{"formula": "orthorhombic Ta2CN", "sg": "No. 36", "case": "neutral C_N defect, 32-atom simulation cell", "xc": "r2SCAN meta-GGA", "average DOS within approximately ±0.4 eV of the Fermi level [states/eV per atom]": 0.530}
{"formula": "MnAlSi", "sg": "P4/nmm", "case": "Pb substituting for Al, 1 in 8", "xc": "HSE06 hybrid DFT", "average DOS within approximately ±0.4 eV of the Fermi level [states/eV per atom]": 0.317, "degree of spin polarisation around EF [%]": -25.05, "total spin magnetic moment of the cell [μB]": 26.37, "max. atomic spin moment ms [μB]": 3.693}
{"formula": "Sc5BiTe4", "sg": "Immm", "case": "neutral N interstitial, 30-atom cell", "xc": "r2SCAN+SOC", "average DOS within approximately ±0.4 eV of the Fermi level [states/eV per atom]": 0.611}
{"formula": "monoclinic Ta6WC7", "sg": "No. 12", "xc": "r2SCAN meta-GGA", "average DOS within approximately ±0.4 eV of the Fermi level [states/eV per atom]": 0.332}
{"formula": "tetragonal YPtAu2", "sg": "No. 119", "case": "neutral Y_Au defect (site 2 of 2), 36-atom simulation cell", "xc": "GGA-PBEsol", "average DOS within approximately ±0.4 eV of the Fermi level [states/eV per atom]": 0.353}
{"formula": "monoclinic In6Al2N5P3", "sg": "No. 8", "case": "neutral N_i defect, 32-atom simulation cell", "xc": "HSE06 hybrid DFT", "average DOS within approximately ±0.4 eV of the Fermi level [states/eV per atom]": 0.081}
{"formula": "Lu5Si3", "sg": "P63/mcm", "xc": "HLE17", "average DOS within approximately ±0.4 eV of the Fermi level [states/eV per atom]": 0.431}
{"formula": "tetragonal CrRu2Zn", "sg": "No. 123", "xc": "WC", "average DOS within approximately ±0.4 eV of the Fermi level [states/eV per atom]": 0.888}
{"formula": "orthorhombic Rh2Sb", "sg": "No. 62", "case": "neutral Sb_Rh defect (site 2 of 2), 24-atom simulation cell", "xc": "HSE06 hybrid DFT", "average DOS within approximately ±0.4 eV of the Fermi level [states/eV per atom]": 0.346}
{"formula": "hexagonal YSi2", "case": "Pt_Si defect, 1 in every 16 substituted", "xc": "optB88-vdW", "average DOS within approximately ±0.4 eV of the Fermi level [states/eV per atom]": 0.425}
{"formula": "Hf2WAlGa2", "sg": "C2/m", "xc": "DFT-LDA", "average DOS within approximately ±0.4 eV of the Fermi level [states/eV per atom]": 0.583}
{"formula": "Ta5CN4", "sg": "P-6m2", "case": "P substituting for N (site 2 of 2), 1 in 16", "xc": "r2SCAN+SOC", "average DOS within approximately ±0.4 eV of the Fermi level [states/eV per atom]": 0.295}
{"formula": "hexagonal Ti5Sn3", "sg": "No. 193", "xc": "r2SCAN+SOC", "average DOS within approximately ±0.4 eV of the Fermi level [states/eV per atom]": 0.830}
{"formula": "rhombohedral TaS2", "sg": "No. 166", "case": "Al_Ta defect, 1 in every 8 substituted", "xc": "GAM", "average DOS within approximately ±0.4 eV of the Fermi level [states/eV per atom]": 0.386}
{"formula": "tetragonal ZrS", "sg": "No. 129", "case": "Bi_Zr defect, 1 in every 16 substituted", "xc": "DFT-LDA", "average DOS within approximately ±0.4 eV of the Fermi level [states/eV per atom]": 0.593}
{"formula": "cubic BaMnAl3", "sg": "No. 221", "case": "neutral Ba_Al defect, 40-atom simulation cell", "xc": "DFT-LDA", "remark": "doubtful", "average DOS within approximately ±0.4 eV of the Fermi level [states/eV per atom]": 0.426}
{"formula": "tetragonal Pt", "sg": "No. 139", "xc": "rMS-RPBEl", "average DOS within approximately ±0.4 eV of the Fermi level [states/eV per atom]": 1.047}
{"formula": "Ag2In6Sn", "sg": "Cm", "xc": "DFT-LDA", "average DOS within approximately ±0.4 eV of the Fermi level [states/eV per atom]": 0.410}
{"formula": "orthorhombic Ta4Nb2Mo", "sg": "No. 65", "xc": "OFR2", "average DOS within approximately ±0.4 eV of the Fermi level [states/eV per atom]": 0.943, "Ta4Nb3–Ta4Mo3 mixing energy (P6/mmm endmembers as reference) [meV atom⁻¹]": -6.115}
{"formula": "orthorhombic ordered Rb2KAs0.75P0.25", "sg": "No. 44", "xc": "GGA-PBEsol", "average DOS within approximately ±0.4 eV of the Fermi level [states/eV per atom]": 0.773, "Rb2KAs–Rb2KP mixing energy (P63/mmc endmembers as reference) [meV atom⁻¹]": 0.647}
{"formula": "hexagonal HfN", "sg": "No. 194", "case": "neutral C_i defect, 36-atom simulation cell", "xc": "r2SCAN meta-GGA", "average DOS within approximately ±0.4 eV of the Fermi level [states/eV per atom]": 0.233}
{"formula": "PtCu2Al", "sg": "I-4m2", "case": "Si substituting for Al, 1 in 8", "xc": "r2SCAN meta-GGA", "average DOS within approximately ±0.4 eV of the Fermi level [states/eV per atom]": 0.334}
{"formula": "monoclinic Y3Zn2Ga4", "sg": "No. 12", "case": "Zr_Y defect (site 2 of 2), 1 in every 9 substituted", "xc": "DFT-LDA", "average DOS within approximately ±0.4 eV of the Fermi level [states/eV per atom]": 0.487}
{"formula": "cubic MgYAu2", "sg": "No. 225", "xc": "r2SCAN meta-GGA", "average DOS within approximately ±0.4 eV of the Fermi level [states/eV per atom]": 0.501}
{"formula": "monoclinic MnFe2Pt2Ni5", "sg": "No. 12", "case": "Cr_Fe defect, 1 in every 6 substituted", "xc": "GGA-PBEsol", "remark": "doubtful", "average DOS within approximately ±0.4 eV of the Fermi level [states/eV per atom]": 1.041, "degree of spin polarisation around EF [%]": -27.24, "total spin magnetic moment of the cell [μB]": 31.04, "max. atomic spin moment ms [μB]": 3.086}
{"formula": "trigonal PtI3", "sg": "No. 150", "xc": "r2SCAN meta-GGA", "average DOS within approximately ±0.4 eV of the Fermi level [states/eV per atom]": 0.631}
{"formula": "hexagonal Sc2Mn3Fe", "sg": "No. 194", "xc": "AM05", "average DOS within approximately ±0.4 eV of the Fermi level [states/eV per atom]": 1.202, "degree of spin polarisation around EF [%]": 3.52, "max. atomic spin moment ms [μB]": 1.228}
{"formula": "tetragonal Ca2PdZn7", "sg": "No. 115", "case": "neutral Pd_Zn defect (site 1 of 5), 30-atom simulation cell", "xc": "HSE06 hybrid DFT", "remark": "doubtful", "average DOS within approximately ±0.4 eV of the Fermi level [states/eV per atom]": 0.332}
{"formula": "trigonal Co2AlSi2", "sg": "No. 164", "case": "Li_Al defect, 25% Li substitution", "xc": "DFT-LDA", "average DOS within approximately ±0.4 eV of the Fermi level [states/eV per atom]": 0.465}
{"formula": "monoclinic Ru2Co2NiSi10", "sg": "No. 12", "xc": "HSE06 hybrid DFT", "average DOS within approximately ±0.4 eV of the Fermi level [states/eV per atom]": 0.208}
{"formula": "tetragonal FeCo3Al2", "sg": "No. 123", "case": "neutral Vac_Fe defect, 24-atom simulation cell", "xc": "vdW-DF2", "average DOS within approximately ±0.4 eV of the Fermi level [states/eV per atom]": 0.660, "degree of spin polarisation around EF [%]": -2.85, "total spin magnetic moment of the cell [μB]": 13.85, "max. atomic spin moment ms [μB]": 2.684}
{"formula": "rhombohedral Sc3Pd4Ag", "sg": "No. 166", "case": "Cu_Pd defect (next to 3 Ag, 6 Pd and 5 Sc), 1 in every 16 substituted", "xc": "HSE06 hybrid DFT", "average DOS within approximately ±0.4 eV of the Fermi level [states/eV per atom]": 0.463}